## Li5Al4 in #164, (11-20) slab, 6.7-Å-thick slab
PBE results
calculated band gap Eg: 0.00 eV

## BaSrO4 in #31, (100) slab, 5.1-Å-thick slab
HSE06@PBE results
valence band maximum below the vacuum level: 4.71 eV

## BaAgBi in P63/mmc, (11-20) surface, 4.9 Å film
SevenNet-l3i5+D3(BJ) (machine-learned potential) results
surface energy: 0.72 J/m2

## Li4RhH4 in I4/m, (001) surface, 6.1 Å film
PBE+rVV10L results
work function: 3.25 eV

## In2BiP in #99
PET-MAD-S 1.6 (machine-learned potential) results
remark: doubtful: it relaxed to a cell whose proportions differ from the given one's by over 8%
V/N: 27.6 Å3/atom

## GeSiO4 in Cmmm, N substituting for O (next to 1 Ge and 2 Si), under +2% of biaxial strain in the (001) plane ({001} on the underlying tetragonal axes), 6.25% N
r2SCAN results
cell spin magnetic moment: 1 μB
maximum spin magnetic moment on a single atom: 0.617 μB

## ZrTaNbN3 in #8
r2SCAN results
remark: doubtful: it includes the strain energy of another functional's geometry
heat of formation: -1.45 eV per atom

## zinc germanium nitride in #160, carbon-on-nitrogen substitution (C_N) (next to 3 Ge and 1 Zn), substituted fraction x = 1/14
LDA results
remark: doubtful: it includes the strain energy of another functional's geometry
substitutional energy: 1.87 eV

## YCI in #12
LDA results
remark: doubtful: it includes the strain energy of another functional's geometry
heat of formation: -1.10 eV per atom

## aluminum diboride in #191, (11-20) slab, 6.0-Å-thick slab
SevenNet-0 (machine-learned potential) results
surface energy: 1.42 J/m2

## Hf3Rh3SiGe2 in #174
r2SCAN results
D_calc: 11.69 g/cm³
average nearest-neighbor distance: 2.560 Å
lattice parameter a: 6.517 Å
length of lattice vector c: 3.929 Å
mean separation ⟨d⟩ between germanium and its 9 closest neighbors: 2.669 Å
mean separation ⟨d⟩ between silicon and its 9 closest neighbors: 2.635 Å

## PbCdTe2 in R-3m
AM05 results
remark: doubtful
mean density of states in a window of roughly ±0.4 eV centred on EF: 0.140 states/eV per atom

## TiVCo4Sn2 in P4/mmm
MACE-MPA-0 (machine-learned potential) results
V/N: 13.7 Å3/atom

## SnGe in P63mc, (10-10) surface, 3.7 Å film, hydrogen-capped
r2SCAN results
calculated smallest direct gap: 1.597 eV

## SnGe2O6 in #15, antimony-on-tin substitution (Sb_Sn), substituted fraction x = 1/4
r2SCAN results
remark: doubtful
substitutional energy: 2.24 eV

## Ba2SnPbO6, film with its surfaces parallel to the (100) planes, ca. 9 Å thick, outermost oxygen exchanged for selenium
r2SCAN results
CBM depth below vacuum: 6.29 eV